Computed values

| Formula | Symmetry | System | Theory | net Bader charge of the K atom in the transition state [e] | Magnetic moment of K at the transition state [μ_B] | V_rel (saddle point) [Å³] | d_min(K-Zr) at the TS [Å] | d_min(K-B) at the TS [Å] |
|---|---|---|---|---|---|---|---|---|
| hexagonal ZrB2 | P6/mmm, #191 | vacancy-mediated migration of K, on Zr's site, paired with a vacancy of Zr | r2SCAN meta-GGA | 0.47 | 0 | 7.7 | 2.45 | 2.58 |